[PBEsol ΔSCF on r2SCAN geometries] alpha-aluminum oxide (space group #167), defect pair of a substitutional Cl impurity at the O site and an O interstitial, charge +1, atom: O with 1 O at 1.42 Å and 2 Al at 1.74 to 1.91 Å, part of the defect (remark: such values missed their lab check): O 1s binding energy shift with respect to the pristine bulk = 1.64 eV
[PBEsol ΔSCF on r2SCAN geometries] rutile stannic oxide, defect pair of a substitutional Ta impurity at the Sn site and a substitutional Zn impurity at the Sn site, charge -1, atom: O with 1 Ta at 1.88 Å, 1 Sn at 2.04 Å and 1 Zn at 2.30 Å, 1.9 Å from the defect (remark: such values missed their lab check): O 1s binding energy shift with respect to the pristine bulk = -0.51 eV
[HSE06 ΔSCF] SiO2 on (1-100)-oriented SiC (4H polytype), O atom (bonded to 1 C at 1.47 Å and 1 Si at 1.65 Å with an angle of 128°; 1.2 Å into the amorphous SiO2 from the interface) in a stack (remark: atoms' shifts narrowly missed their lab check; one small model of the interface): O 1s CLS vs. mean BE inside a-SiO2 = -0.32 eV
[HSE06 ΔSCF on r2SCAN geometries] a-InZnO (In:Zn = 1:1), O atom (neighbours Zn at 2.00 Å (which has 4 O), Zn at 2.02 Å (4 O), Zn at 2.09 Å (4 O), In at 2.20 Å (6 O); 3.44 Å from the defect) at an O vacancy (charge 0; the missing O was bonded to 1 In and 3 Zn; nearest metals In at 1.7 Å, Zn at 1.7 Å, Zn at 1.7 Å, Zn at 2.6 Å and Zn at 3.3 Å) (remark: not checked against measurements; a learned potential made the glass): ΔBE(O 1s) relative to the O mean in the defect-free film = 0.14 eV
[HSE06 ΔSCF on r2SCAN geometries] amorphous InGaZnO_x (In/Ga/Zn molar ratio 1/3/2), O atom (neighbours Ga at 1.86 Å (which has 5 O), Zn at 2.00 Å (5 O), In at 2.20 Å (6 O), Zn at 2.40 Å (4 O); 2.91 Å from the defect) at interstitial H (charge -1; as H on metal; nearest metals Zn at 1.6 Å, Ga at 2.2 Å, Zn at 2.7 Å, Ga at 2.9 Å and In at 3.0 Å) (remark: not checked against measurements; a learned potential made the glass; usually not the lowest form at this charge; without the cell's charged background, about 0.2 eV higher per unit of positive charge): ΔBE(O 1s) relative to the O mean in the defect-free film = -0.11 eV
[LAK ΔSCF on r2SCAN geometries] non-crystalline Ga2O3, hydroxyl's O at interstitial H (charge -1; with two electrons trapped on metals) (remark: a learned potential made the glass; without the cell's charged background, about 0.2 eV higher per unit of positive charge; most sites include a lasting rearrangement of the glass; most sites are probably less stable than at charge +1): mean O 1s binding energy of 16 sites minus that of all O atoms in the defect-free film = 0.74 eV, O 1s core-level binding energy shift relative to the O average in the defect-free film (minimum over 16 sites) = -0.07 eV, O 1s chemical shift with respect to the average O 1s binding energy in the defect-free film, highest of 16 sites = 2.06 eV
[PBEsol ΔSCF on HSE06 geometries] amorphous InGaZnO4 capped with amorphous Al2O3, O atom (bonded to 2 Ga at 1.92 to 1.93 Å and 2 Zn at 1.97 to 2.01 Å; 3.5 Å into the amorphous InGaZnO4 from the interface) in a stack (remark: atoms' shifts narrowly missed their lab check; one small model of the interface): O 1s CLS vs. mean BE inside a-InGaZnO4 = 1.32 eV, initial-state contribution to the O 1s core-level shift relative to the mean line inside the amorphous InGaZnO4 = 1.04 eV, O 1s final-state shift vs. the mean BE inside the a-InGaZnO4 layer = 0.28 eV
[HSE06 ΔSCF on r2SCAN geometries] rutile GeO2 (space group P42/mnm), As on Ge's site next to interstitial H, charge 0, atom: O with 1 H at 0.98 Å, 2 Ge at 1.92 Å, 1 As at 2.31 Å and 1 O at 2.44 Å, 1.0 Å from the defect (remark: such values missed their lab check): O 1s binding energy shift with respect to the pristine bulk = 1.03 eV
[HSE06 ΔSCF on r2SCAN geometries] amorphous InGaZnO_x (In/Ga/Zn molar ratio 3/1/1), O atom (of a hydroxyl; neighbours Zn at 2.12 Å (which has 4 O), In at 2.20 Å (5 O), In at 2.27 Å (4 O); H at 0.985 Å; 0.99 Å from the defect) at interstitial H (charge -1; as a hydroxyl; nearest metals In at 2.5 Å, Zn at 2.7 Å, In at 2.7 Å, In at 2.8 Å and Zn at 3.1 Å) (remark: a learned potential made the glass; it may ionize in a larger cell; metals trap two of the electrons, and in HSE06 such forms are almost never as stable as charge +1; without the cell's charged background, about 0.2 eV higher per unit of positive charge): ΔBE(O 1s) relative to the O mean in the defect-free film = 1.25 eV
[RPBE ΔSCF on r2SCAN+rVV10 geometries] pristine TiN(100), O atom (bonded to O, and to Ti of the surface; one of 2 alike) of intact adsorbed O3, coverage = 0.86/nm2 (remark: not checked against measurements; at best metastable, as a reacted form is lower): ΔBE(O 1s) relative to O-bonded O in O3 gas, after adding the adsorbate-free surface work function Φ = -8.08 eV
[r2SCAN ΔSCF on HSE06 geometries] (001) silicon with HfO2 over an interlayer of SiO2, O atom (bonded to 2 Si at 1.64 to 1.67 Å with an angle of 141°; 3.4 Å from the defect's centre; 1.0 Å into the amorphous SiO2 from the Si/SiO2 interface at the channel's upper face) at a Si dangling bond (backed by three Si) (charge 0; spin moment 1 μB; 0.6 Å into the Si from the Si/SiO2 interface at the channel's upper face) in a stack (remark: atoms' shifts narrowly missed their lab check; one small model of the interface; the mean of any spin-split line): ΔBE of O 1s (reference: mean line inside the a-SiO2 on top of the channel, defect absent) = -0.68 eV
[PBEsol ΔSCF on HSE06 geometries] nitrided SiO2 on Si(110), O atom (bonded to 2 Si at 1.60 to 1.66 Å with an angle of 158°; 3.2 Å from the defect's centre; 0.7 Å into the amorphous SiO2 from the interface) at a Si dangling bond (backed by three Si, a centre of the Pb family) (charge -1; 0.4 Å into the Si from the interface) in a stack (remark: atoms' shifts narrowly missed their lab check; one small model of the interface): ΔEB(O 1s) referenced to the average line position inside the a-SiO2 layer without the defect = -1.38 eV, initial-state part of ΔEB(O 1s) w.r.t. the mean EB of interior sites in amorphous SiO2 with the defect absent = -0.41 eV, O 1s CLS, screening part (ref. mean line inside defect-free a-SiO2) = -0.97 eV
[PBEsol ΔSCF on r2SCAN geometries] m-phase HfO2(010) film between TiN(001) contacts with 3.7 added oxygen atoms per square nanometer, O atom (bonded to 2 Hf at 1.98 to 2.00 Å and 1 La at 2.21 Å; bonded to the added La; 2.4 Å into the monoclinic HfO2(010) from the electrode's outer plane) at La on Ti's site (0.5 Å outside the electrode's outer plane) in a stack (remark: atoms' shifts narrowly missed their lab check; one small model of the interface): ΔEB(O 1s) relative to the same atom in the defect-free system = 0.03 eV, O 1s ΔBE, initial-state part (with defect minus without, same atom) = -0.39 eV, final-state contribution to the O 1s core-level shift relative to the same atom without the defect = 0.42 eV
[r2SCAN ΔSCF] melt-quenched amorphous InGaZnO4 (quench rate 3 K/ps), O atom (neighbours Ga at 1.82 Å (which has 4 O), Zn at 1.98 Å (5 O), Zn at 2.03 Å (4 O), In at 2.24 Å (6 O); 2.3 Å from the defect) at an O vacancy (charge +2; the missing O was bonded to 2 Ga and 2 Zn; nearest metals Ga at 2.1 Å, Zn at 2.2 Å, Zn at 2.3 Å, Ga at 2.3 Å and In at 3.4 Å) (remark: not checked against measurements; a learned potential made the glass; without the cell's charged background, about 0.2 eV higher per unit of positive charge): ΔBE(O 1s) relative to the O mean in the defect-free film = 0.03 eV
[HSE06 ΔSCF on r2SCAN geometries] amorphous InGaZnO_x (In/Ga/Zn molar ratio 1/1/2), O atom (neighbours Zn at 1.83 Å (which has 3 O), Ga at 1.85 Å (4 O), Zn at 1.95 Å (5 O); 3.48 Å from the defect) at an O vacancy (charge +2; the missing O was bonded to 1 Ga and 2 Zn; nearest metals Zn at 2.4 Å, Zn at 2.5 Å, Ga at 3.0 Å, Zn at 3.6 Å and Zn at 3.6 Å) (remark: not checked against measurements; a learned potential made the glass; without the cell's charged background, about 0.2 eV higher per unit of positive charge): ΔBE(O 1s) relative to the O mean in the defect-free film = -0.10 eV
[r2SCAN ΔSCF on r2SCAN+rVV10 geometries] pristine p(2×2)-reconstructed Si(100) with buckled dimers, O atom (bonded to H and C) of intact adsorbed hexafluoroacetylacetone (enol), coverage = 0.85/nm2 (remark: not checked against measurements): core-level O 1s binding-energy shift (relative to O bonded to H and C in gaseous Hhfac) = -2.52 eV, initial-state part of the O 1s shift (relative to O bonded to H and C in gaseous Hhfac) = -0.93 eV, final-state (screening) part of the O 1s shift (relative to O bonded to H and C in gaseous Hhfac) = -1.59 eV
[r2SCAN ΔSCF on r2SCAN+rVV10 geometries] pristine molybdenum (110) substrate, O atom (in ClMoO; bonded to Mo, and to 3 Mo of the surface) of reacted MoOCl4 (split into ClMoO (on Mo) and 3 × Cl (on Mo)), coverage = 0.89/nm2 (remark: not checked against measurements; other products may be lower): O 1s XPS chemical shift referenced to O bonded to Mo in the free MoOCl4 molecule after addition of the adsorbate-free surface's work function = -3.71 eV, initial-state contribution to the O 1s core-level shift relative to O bonded to Mo in gas-phase MoOCl4, with the work function of the adsorbate-free surface added = -1.23 eV, O 1s core-level shift minus its initial-state part, both relative to O bonded to Mo in gas-phase MoOCl4 and with the adsorbate-free surface work function added = -2.48 eV
[PBEsol ΔSCF on HSE06 geometries] amorphous HfO2 on amorphous InGa3Zn2O8, O atom (bonded to 2 Ga at 1.83 to 1.84 Å and 1 In at 2.25 Å; 2.9 Å from the defect's centre; 5.0 Å into the amorphous InGa3Zn2O8 from the interface) at an O vacancy (charge 0; 2.5 Å into the amorphous InGa3Zn2O8 from the interface) in a stack (remark: atoms' shifts narrowly missed their lab check; one small model of the interface): ΔEB(O 1s) relative to the same atom in the defect-free system = 0.09 eV, O 1s ΔBE, initial-state part (with defect minus without, same atom) = 0.16 eV, final-state contribution to the O 1s core-level shift relative to the same atom without the defect = -0.07 eV
[LAK ΔSCF on r2SCAN geometries] amorphous In-Zn oxide (In:Zn = 2:1), O atom (of a hydroxyl; neighbours Zn at 1.96 Å (which has 4 O), In at 2.30 Å (5 O), In at 2.49 Å (7 O); H at 0.984 Å; 0.98 Å from the defect) at interstitial H (charge -1; as a hydroxyl; nearest metals In at 2.3 Å, Zn at 2.3 Å, In at 2.4 Å, In at 2.5 Å and In at 2.9 Å) (remark: a learned potential made the glass; it may ionize in a larger cell; metals trap two of the electrons, and in HSE06 such forms are almost never as stable as charge +1; includes a lasting rearrangement of the glass; without the cell's charged background, about 0.2 eV higher per unit of positive charge): ΔBE(O 1s) relative to the O mean in the defect-free film = 1.19 eV
[PBEsol ΔSCF on r2SCAN+rVV10 geometries] non-crystalline HfO2 carrying 6.7 OH per nm² of surface, O atom (bonded to C and Al, and to Hf of the surface) of intact adsorbed AlMe2(OiPr), coverage = 0.84/nm2 (remark: not checked against measurements; one small patch, and a learned potential made the glass): shift in oxygen 1s binding energy from that of oxygen bonded to carbon and aluminum in dimethylaluminium isopropoxide vapour = -0.98 eV
[LAK ΔSCF on r2SCAN geometries] amorphous InGaZnO_x (In/Ga/Zn molar ratio 2/2/1), O atom (of a hydroxyl; neighbours Zn at 2.08 Å (which has 4 O), Zn at 2.08 Å (5 O), In at 2.18 Å (5 O); H at 0.988 Å; 0.99 Å from the defect) at interstitial H (charge +1; as a hydroxyl; nearest metals Zn at 2.5 Å, Zn at 2.6 Å, Ga at 2.7 Å, In at 2.7 Å and In at 2.9 Å) (remark: a learned potential made the glass; without the cell's charged background, about 0.2 eV higher per unit of positive charge): ΔBE(O 1s) relative to the O mean in the defect-free film = 1.50 eV
[LAK ΔSCF on r2SCAN geometries] monoclinic ZrO2(010) between TiN(001) electrodes with 5.5 more O per nm², O atom (bonded to 5 Ti at 2.08 to 2.33 Å; 0.1 Å from the defect's centre; in the electrode's outer plane) at an N vacancy (in the electrode's outer plane) in a stack (remark: atoms' shifts narrowly missed their lab check; one small model of the interface; includes a wider rearrangement of the stack; atoms move off their sites; the shift's zero is unsure by a few tenths of an eV): ΔEB(O 1s) with respect to the mean EB 3 to 5.5 Å from the metal in monoclinic ZrO2(010) without the defect = 0.02 eV
[r2SCAN ΔSCF] amorphous InGaZnO_x (In/Ga/Zn molar ratio 1/2/1), O atom (of a hydroxyl; neighbours Ga at 2.03 Å (which has 5 O), Ga at 2.05 Å (5 O), Zn at 2.22 Å (5 O); H at 0.981 Å; 0.98 Å from the defect) at interstitial H (charge +1; as a hydroxyl; nearest metals Ga at 2.4 Å, Ga at 2.4 Å, Zn at 2.4 Å, Ga at 2.7 Å and Zn at 2.9 Å) (remark: a learned potential made the glass; without the cell's charged background, about 0.2 eV higher per unit of positive charge): ΔBE(O 1s) relative to the O mean in the defect-free film = 1.01 eV
[r2SCAN ΔSCF on r2SCAN+rVV10 geometries] β-Si3N4(0001) (6.0 NH2/nm², 6.0 NH/nm²), O atom (in C9H21O3Ti; bonded to C and Ti; one of 3 alike) of the adsorbed product of the step N-H* + Ti(OiPr)4 → N-Ti(OiPr)3* + iPrOH, coverage = 0.67/nm2 (remark: not checked against measurements; the product may have lower forms): core-level O 1s binding-energy shift (relative to O bonded to C and Ti in gaseous Ti(OiPr)4) = -1.11 eV, initial-state part of the O 1s shift (relative to O bonded to C and Ti in gaseous Ti(OiPr)4) = -0.30 eV, final-state (screening) part of the O 1s shift (relative to O bonded to C and Ti in gaseous Ti(OiPr)4) = -0.81 eV
[r2SCAN ΔSCF] monoclinic ZrO2 (space group P21/c), Cl on O's site, charge +1, on the O site with 3 Zr at 2.05 to 2.16 Å, atom: O with 4 Zr at 2.05 to 2.29 Å, 4.4 Å from the defect (remark: such values missed their lab check): O 1s BE shift referenced to the same crystallographic site in the pristine host = 0.56 eV, ΔEB(O 1s) relative to the perfect-crystal O site average = 0.78 eV, initial-state component of the oxygen 1s XPS chemical shift, referenced to the same crystallographic site in the defect-free host = 0.50 eV, final-state term of the O 1s CLS (referenced to the equivalent site in the defect-free bulk) = 0.06 eV
[PBEsol ΔSCF on HSE06 geometries] amorphous InGaZn4O7 capped with amorphous HfO2, O atom (bonded to 3 Hf at 2.08 to 2.22 Å; 3.9 Å from the defect's centre; 1.7 Å into the amorphous HfO2 from the interface) at an O vacancy with 2 N in place of 2 O beside it (charge 0; 1.1 Å into the amorphous InGaZn4O7 from the interface) in a stack (remark: atoms' shifts narrowly missed their lab check; one small model of the interface; includes a wider rearrangement of the stack): ΔEB(O 1s) relative to the same atom in the defect-free system = 0.02 eV, O 1s ΔBE, initial-state part (with defect minus without, same atom) = -0.03 eV, final-state contribution to the O 1s core-level shift relative to the same atom without the defect = 0.05 eV
[HSE06 ΔSCF] monoclinic HfO2(001) on amorphous SiO2, O atom (bonded to 1 H at 0.97 Å and 2 Hf at 2.19 Å; bonded to the added H; 0.7 Å into the monoclinic HfO2 from the interface) at an O vacancy with added 2 H (charge +4; 1.6 Å into the monoclinic HfO2 from the interface) in a stack (remark: atoms' shifts narrowly missed their lab check; one small model of the interface; the passivant doesn't stay bonded at the defect): O 1s core-level shift relative to the mean binding energy inside the defect-free monoclinic HfO2 = 3.03 eV
[r2SCAN ΔSCF] low quartz (silicon dioxide), defect pair of a substitutional F impurity at the O site and a substitutional Mg impurity at the Si site, charge -1, atom: O with 1 Si at 1.56 Å and 1 Mg at 1.86 Å, 1.9 Å from the defect (remark: such values missed their lab check): O 1s binding energy shift with respect to the pristine bulk = -3.29 eV, O 1s initial-state CLS vs. defect-free bulk = -3.06 eV, core-hole screening component of the oxygen 1s XPS chemical shift vs. the defect-free crystal = -0.23 eV
[PBEsol ΔSCF on r2SCAN+rVV10 geometries] (111)-oriented CoSi2 with a bare surface ending in the atomic planes Si, Co, Si, O atom (bonded to C; one of 5 alike) of intact adsorbed Mo(CO)6, coverage = 0.91/nm2 (remark: not checked against measurements; at best metastable, as a reacted form is lower): O 1s XPS chemical shift (work function of the adsorbate-free surface added) from O bound to C in gas-phase molybdenum hexacarbonyl = -1.30 eV
[HSE06 ΔSCF on r2SCAN geometries] HfZrO4 (space group Pc), Si on Hf's site next to interstitial H, polar orthorhombic phase, Hf and Zr in alternate (001) planes, charge -1, atom: O with 1 Hf at 2.07 Å and 2 Zr at 2.07 to 2.15 Å, 2.2 Å from the defect (remark: such values missed their lab check): O 1s BE shift referenced to the same crystallographic site in the pristine host = -0.93 eV, ΔEB(O 1s) relative to the perfect-crystal O site average = -0.69 eV
[PBEsol ΔSCF on HSE06 geometries] amorphous Al2O3 capped with amorphous HfO2, O atom (bonded to 1 Al at 1.75 Å and 2 Hf at 2.08 to 2.13 Å; 2.1 Å from the defect's centre; 0.6 Å into the amorphous Al2O3 from the interface) at an O vacancy (charge +2; 1.9 Å into the amorphous Al2O3 from the interface) in a stack (remark: atoms' shifts narrowly missed their lab check; one small model of the interface; includes a wider rearrangement of the stack; the band offset between the layers probably has the wrong sign): ΔEB(O 1s) referenced to the average line position inside the a-HfO2 layer without the defect = 0.69 eV, initial-state part of ΔEB(O 1s) w.r.t. the mean EB of interior sites in amorphous HfO2 with the defect absent = 0.23 eV, O 1s CLS, screening part (ref. mean line inside defect-free a-HfO2) = 0.46 eV
[HSE06 ΔSCF on r2SCAN geometries] amorphous InGaZnO_x (In/Ga/Zn molar ratio 3/1/2), O atom (neighbours Ga at 1.84 Å (which has 4 O), Zn at 2.00 Å (4 O), In at 2.25 Å (6 O)), pristine, quenched model 5 (remark: not checked against measurements; a learned potential made the glass): ΔBE(O 1s) relative to the O mean in the defect-free film = -0.05 eV